Computed values

Q: What does r2SCAN-D4/SMD//B3LYP-D4 give for the aqueous reaction of HF with Si(NH2)3–NHSi(NH2)3 (a molecular model of silicon nitride) to cleave the Si–N linkage (3 further explicit waters, etchant at 1 mol/L, associative path) (remark: this method missed its lab check; probably overstates the barrier, as another protonated group would leave first; ωB97M-V's Si-N barriers are far below those from measured etch rates)?
A: The Gibbs free energy barrier at 25 °C (largest rise from the reactants or any preceding minimum) is 46.3 kJ/mol and the log₁₀(k_TST/s⁻¹) per bond (25 °C, [etchant] = 1 M) is 4.7.

Task: estimate the B2GP-PLYP-D3(BJ)//ωB97X-D3(BJ) result for the gas-phase electron-impact dissociative ionization TeO2(OH)2 + e⁻ → O⁺ + TeO(OH)2 + 2e⁻ (remark: not checked against measurements).
Answer: reaction threshold energy from thermochemistry at 0 K 15.70 eV

Q: What does PBEsol on HSE06 geometries give for hydrogen in an interstitial position paired with a native oxygen interstitial (H_i–O_i) in corundum (Al2O3) (charge 0, spin 1/2, about C1 symmetry, nucleus: Al with 6 O at 1.84 to 2.06 Å, 1.89 Å from the atom with the most spin) (remark: this charge is never the stable one; the sign means little, as η is near 1)?
A: The ²⁷Al nuclear quadrupole coupling constant (NQCC) is -5.44 MHz.

Q: What does PBEsol on rescaled r2SCAN geometries give for (0001) cleavage through a layer of interstitial H in SiC (P63mc) (4H polytype, 24.4 H per nm² or 2 per primitive cell of the plane, neutral cell, cut between atomic planes 1.89 Å apart, with Si outermost on one side and C on the other) (remark: not checked against measurements; the guests by themselves already part the crystal)?
A: The rigid-block cohesive strength estimated at the separation of maximum traction in r2SCAN is 0.29 GPa and the relative change in cohesive strength vs. the pure crystal (estimated at the r2SCAN peak-stress separation) is -99.5 %.

Task: estimate the harmonic transition-state theory on RPBE//rev-vdW-DF2 result for the elementary step Ru(cyclo[CCH2CH2CHCHCH2CH2CH])(CH2CHCH2)2(ads) → Ru(CH2CHCH2)2(ads) + cyclo[CCH2CH2CHCHCH2CH2CH](ads) on the Ru(0001) surface (remark: the barrier may be far too high, as the path may not begin at the reactant's lowest pose).
Answer: log10 of the rate constant of the forward reaction in s⁻¹ at 200 °C 4.6, log10 of the rate constant of the forward reaction in s⁻¹ at 300 °C 6.1, log10 of the rate constant of the forward reaction in s⁻¹ at 400 °C 7.2 and log10 of the backward rate constant in site⁻¹ s⁻¹ at 300 °C and unit coverages 0.6

Q: What does HSE06 on r2SCAN+rVV10 cells give for non-crystalline SnO2 (remark: a learned potential made the glass)?
A: The theoretical tail-to-tail band gap is 2.26 eV.

Task: estimate the rev-vdW-DF2 result for HI adsorbed on the Cu(111) surface (remark: this method missed its lab check on binding energies).
Answer: harmonic free energy of adsorption at 10 Pa and 200 °C 0.66 eV, harmonic free energy of adsorption at 10 Pa and 300 °C 0.86 eV and harmonic free energy of adsorption at 10 Pa and 400 °C 1.05 eV

Q: What does DFT (r2SCAN) give for an O atom (bonded to 4 Zn; 3.00 Å from the defect) (the higher in shift of 2 such) at interstitial H (charge -1; as a hydroxyl; nearest metals Zn at 2.3 Å, Zn at 2.3 Å, In at 2.5 Å, Zn at 2.6 Å and Zn at 2.6 Å) in amorphous indium-zinc oxide (1:5 In:Zn) (remark: not checked against measurements; a learned potential made the glass; it may ionize in a larger cell; metals trap two of the electrons, and in HSE06 such forms are almost never as stable as charge +1; includes a lasting rearrangement of the glass; without the cell's charged background, about 0.2 eV higher per unit of positive charge; with the core hole its sign may differ)?
A: The initial-state ΔBE(O 1s) vs. the O mean in the defect-free film is -0.38 eV and the O 1s binding energy shift without final-state effects, relative to the same atom in the absence of the defect is 0.02 eV.

Q: What does optB88-vdW//r2SCAN+rVV10 give for an inhibitor layer of aniline (bound by aniline → C6H6N* + H*, opening a bond of the surface) on H-terminated Si0.5Ge0.5(100)-(2×1) (one H per dimer atom) (1.22 nm² cell) (remark: r2SCAN+rVV10 missed its lab check on layers' densities and losses; this layer may not form)?
A: The differential adsorption reaction energy per molecule, 0 → 0.8 molecules/nm² (negative = exothermic) is -0.66 eV, the differential adsorption reaction energy per molecule, 0.8 → 1.6 molecules/nm² (negative = exothermic) is -0.93 eV, the differential adsorption reaction energy per molecule, 1.6 → 2.4 molecules/nm² (negative = exothermic) is -0.44 eV and the differential adsorption reaction energy per molecule, 2.4 → 3.3 molecules/nm² (negative = exothermic) is -0.54 eV.

Q: What does RPBE ΔSCF on r2SCAN+rVV10 geometries give for a C atom (bonded to 3 H and N; one of 6 alike) of intact adsorbed ZrCp(NMe2)3 on bare Mo(110) surface (coverage 0.89 per nm²) (remark: its lab check passed, but had no case like this)?
A: The E_B(C 1s) (E_F = 0, calibrated to one experimental line) is 285.58 eV.

Task: estimate the r2SCAN ΔSCF on r2SCAN+rVV10 geometries result for a C atom (bonded to 4 C) of intact adsorbed tBuCOOH on dehydrated amorphous SiO2 surface exposing strained silicon atoms and bearing 1.4 free OH groups per square nanometer (coverage 0.69 per nm²) (remark: its lab check passed, but had no case like this; one small patch, and a learned potential made the glass; the surface is metastable, as it has a lower form; at best metastable, as a reacted form is lower).
Answer: C 1s BE (vs. E_vac of the adsorbate-free surface, one-point calibration to experiment) 292.04 eV

Q: What does r2SCAN+rVV10 give for one HCl molecule in amorphous SiOCN containing 11 atomic percent hydrogen (modeled as Si40O40N18C10H14) (at one cell's bottleneck, in a ring of 10 Si, 3 C, 2 N and 5 O atoms, centred 2.26 Å from the nearest atom of the undisturbed glass, closest contact H to O 1.34 Å, at the transition state) (remark: the glass is a bond-switching model; for the intact gas, which may also react with the glass)?
A: The net Bader charge on the molecule is -0.06 e, the bond length r of the molecule is 1.346 Å, the greatest distance moved by any atom of the glass is 0.31 Å and the E_strain (glass) is 0.61 eV.

Q: What does HSE06 ΔSCF on r2SCAN+rVV10 geometries give for an F atom (in F4HMoO; bonded to Mo, and to Hf of the surface; one of 2 alike) of the adsorbed product of the step O-MoF5* + H2O → O-MoF4(OH)* + HF (earlier: MoF6 binds at O-H and loses F as HF) on hydroxylated m-HfO2(-111) slab with 2.3 singly coordinated and 2.3 bridge-bonded OH groups per nm² of surface (coverage 0.76 per nm²) (remark: not checked against measurements; the product may have lower forms)?
A: The ΔE_B(F 1s) relative to Mo-bonded F in MoF6 gas is -3.07 eV.

Task: estimate the r2SCAN + T-matrix and Boltzmann transport result for substitutional hydrogen on the nitrogen site (H_N) in wurtzite GaN (neutral, H relaxed off the site, like an interstitial beside a vacancy, 1e20 defects/cm³, averaged over directions) (remark: this method missed its lab check).
Answer: phonon thermal conductivity at 200 K 108 W/m·K, phonon thermal conductivity at 400 K 67.5 W/m·K and phonon thermal conductivity at 600 K 51.8 W/m·K

Task: estimate the HSE06-D3(BJ)//r2SCAN+rVV10 result for the etch step (*Si)(*SiH)2SiF + F2(g) → (*Si)(*SiH)SiF2 + *SiHF (F2 breaking the Si-Si chain bond) on (110) surface of silicon with every outermost atom terminated by a single hydrogen atom (1.25 nm² cell) (remark: not checked against measurements; the molecule's second half may instead land elsewhere or escape).
Answer: energy of the product state with respect to the non-interacting reactants -6.82 eV

Q: What does harmonic transition-state theory on r2SCAN+rVV10//rev-vdW-DF2 give for decomposition of adsorbed CNH to adsorbed NH and adsorbed atomic carbon on Al/Ir-terminated IrAl(110) (remark: the same calculation in rev-vdW-DF2 missed its lab check on barriers)?
A: The log10 of the rate constant of the forward reaction in s⁻¹ at 200 °C is -10.0, the log10 of the rate constant of the forward reaction in s⁻¹ at 300 °C is -6.3, the log10 of the rate constant of the forward reaction in s⁻¹ at 400 °C is -3.7 and the log10 of the backward rate constant in site⁻¹ s⁻¹ at 300 °C and unit coverages is 2.0.

Q: What does HSE06 on r2SCAN geometries give for a Ga atom (neighbours O at 1.83, 1.85 and 1.86 Å; H at 1.70 Å; nearest metal Ga at 2.99 Å; 1.7 Å from the defect) at an O vacancy holding one H (charge +1; as H on metal; the missing O was bonded to 1 In and 2 Ga; nearest metals Ga at 1.7 Å, Ga at 1.9 Å, In at 2.2 Å, Ga at 3.4 Å and In at 3.4 Å) in amorphous indium gallium zinc oxide with an atomic ratio of In:Ga:Zn = 1:4:1 (remark: such values missed their lab check; a learned potential made the glass)?
A: The C_Q (e²qQ/h) of ⁷¹Ga is -27.3 MHz and the quadrupole asymmetry parameter η is 0.69.

Task: estimate the DFT (r2SCAN) result for an O atom (bonded to 1 In and 3 Zn; 3.52 Å from the defect) at an O vacancy holding one H (charge -1; as H on metal; the missing O was bonded to 1 In, 1 Ga and 1 Zn; nearest metals In at 1.6 Å, Ga at 1.7 Å, Zn at 2.5 Å, Zn at 2.7 Å and Ga at 3.7 Å) in amorphous form of InGaZnO4 (remark: not checked against measurements; a learned potential made the glass; metals trap two of the electrons, and in HSE06 such forms are almost never as stable as charge +1; without the cell's charged background, about 0.2 eV higher per unit of positive charge; with the core hole its sign may differ).
Answer: initial-state ΔBE(O 1s) vs. the O mean in the defect-free film -0.54 eV and O 1s binding energy shift without final-state effects, relative to the same atom in the absence of the defect -0.08 eV

Task: estimate the r2SCAN-D4//ωB97X-D3(BJ) result for the gas-phase dissociative ionization e⁻ + GeMeCl → GeCl + CH3⁺ + 2 e⁻ (remark: not checked against measurements).
Answer: reaction threshold energy from thermochemistry at 0 K 12.67 eV

Q: What does rev-vdW-DF2//r2SCAN+rVV10 give for bis(ethylcyclopentadienyl)ruthenium adsorbed on a full inhibitor layer of ethanol (bound by EtOH → C2H5O* + ½ H2; 6.7 per nm²) on pristine W(110) (1.48 nm² cell) (remark: not checked against measurements)?
A: The energy of molecular adsorption, with negative values meaning bound is -0.57 eV.

Task: estimate the harmonic transition-state theory on RPBE//rev-vdW-DF2 result for the reaction H2* → 2 H* on Ni/Si-terminated NiSi(111) precovered with 10.4 Si per nm² (1.16 nm² cell).
Answer: log10 of the rate constant of the forward reaction in s⁻¹ at 200 °C 6.0, log10 of the rate constant of the forward reaction in s⁻¹ at 300 °C 6.7, log10 of the rate constant of the forward reaction in s⁻¹ at 400 °C 7.1, log10 of the backward rate constant in site⁻¹ s⁻¹ at 300 °C and unit coverages -0.5 and log10 of the fraction of gas-phase collisions with the surface that lead to reaction at 300 °C -5.8

Task: estimate the HISS result for F_O in amorphous In-Ga-Zn-O (In:Ga:Zn = 1:3:2) (at an O site originally bonded to Ga at 1.85 Å, Ga at 1.87 Å, Ga at 1.89 Å, Fermi level at the conduction band minimum, against ½F2 and ½O2) (remark: a learned potential made the glass; not checked against measurements; one site in one model).
Answer: ΔE_f (charge +1) 1.61 eV

Q: What does DFT (r2SCAN) give for antisite silicon on the hafnium sublattice paired with hydrogen in an interstitial position (Si_Hf–H_i) in hafnon (HfSiO4) (charge -1, C1 symmetry, local vibrational mode: the highest of 4, mainly a stretch of Si-H)?
A: The wave number within the harmonic approximation is 2730 cm⁻¹, the wavenumber ν̃ in the harmonic approximation for ²H on the defect's H site is 1966 cm⁻¹ and the wavenumber ν̃ in the harmonic approximation (Si-30 replacing Si-28 on the defect's Si site) is 2727 cm⁻¹.

Q: What does r2SCAN + a Boltzmann size-effect model give for ScCo2Si2 (I4/mmm) ((111) top surface, current in that plane and perpendicular to [1-10], single crystal with fully diffuse surfaces) (remark: not checked against measurements; its bulk resistivity comes from a calculation that missed its lab check)?
A: The line resistivity at 295 K (5 nm CD, aspect ratio 1) is 26.8 micro-ohm cm, the line resistivity at 295 K (10 nm CD, aspect ratio 1) is 18.2 micro-ohm cm and the line resistivity at 295 K (20 nm CD, aspect ratio 1) is 13.8 micro-ohm cm.

Task: estimate the HISS result for a-In-Ga-O (In:Ga = 1:2) containing an O_i defect (at a site where it rests at charge 0 as a peroxide ion, with O bonded to Ga at 1.83 Å, In at 2.26 Å, and O bonded to In at 2.14 Å, In at 2.45 Å, Fermi level at the conduction band minimum, against ½O2) (remark: a learned potential made the glass; not checked against measurements, and a related check on crystals missed; one site in one model).
Answer: ΔE_f (charge 0) 0.86 eV

Q: What does PBE0-D3(BJ)//ωB97X-D3(BJ) give for the reaction GeH2(GeH3)(g) + e⁻ → GeH2⁻(g) + GeH3(g) (remark: not checked against measurements)?
A: The reaction threshold energy from thermochemistry at 0 K is 0.86 eV.

Q: What does PBE0-D3(BJ)//ωB97X-D3(BJ) give for gaseous ZrOI2 (name: diiodooxozirconium) (remark: not checked against measurements)?
A: The IP_vert is 9.53 eV, the IE_ad is 9.06 eV and the adiabatic electron affinity is 2.29 eV.

Task: estimate the r2SCAN+rVV10 with HSE06 band edges result for substitutional antimony on the germanium site (Sb_Ge) in cristobalite-like GeSe2 (I-42d) (with the pure elements as reservoirs) (remark: not checked against measurements).
Answer: formation energy ΔE_f with the Fermi level at the center of the bandgap 1.20 eV and most stable charge state with the Fermi level at midgap -1 e

Q: What does DFT-LDA give for P42/nmc Hf0.5Zr0.5O2 containing 12.5 cation% Y, 6.25 cation% Ce and compensating vacancies on 3.12% of O sites (stress-free, one quasi-random Hf13Zr13Y4Ce2O62 cell) (remark: the same calculation in r2SCAN+rVV10 missed its lab check; the tetragonal cell is distorted, and is tetragonal only on average; nearer to cubic than to tetragonal)?
A: The mean strain-clamped static permittivity, electronic plus ionic is 27.4, the lowest principal static dielectric constant at constant strain is 25.2, the intermediate principal clamped static permittivity ε^S is 28.3 and the ε_max^S (static, largest principal value) is 28.8.

Q: What does RPBE give for interstitial fluorine (F_i) diffusion in Co (Fm-3m) (ferromagnetic, at the highest saddle for diffusion in three dimensions, F next to 7 Co)?
A: The QTAIM atomic charge q(F) is -0.74 e, the Bader atomic volume of fluorine is 8.0 Å³, the magnetic moment on the F atom is 0.12 Bohr magnetons and the defect-induced change in the total magnetic moment is 0.1 Bohr magnetons.

Task: estimate the ωB97M-V//ωB97X-D3(BJ) result for the gas-phase dissociative electron attachment e⁻ + SiCl2(NEtMe) → SiCl2⁻ + NEtMe (remark: not checked against measurements).
Answer: reaction threshold energy from thermochemistry at 0 K 1.02 eV

Q: What does DFT (PBEsol) give for CoSi2 (Fm-3m) (fluorite-type structure, in tension along [100], other stresses relaxed) (remark: past the first instability in r2SCAN)?
A: The true stress at 30% tensile strain is 31.2 GPa, the true stress at 32.5% tensile strain is 33.3 GPa, the true stress at 35% tensile strain is 35.2 GPa, the true stress at 37.5% tensile strain is 36.8 GPa, the true stress at 40% tensile strain is 38.0 GPa and the true stress at 42.5% tensile strain is 39.0 GPa.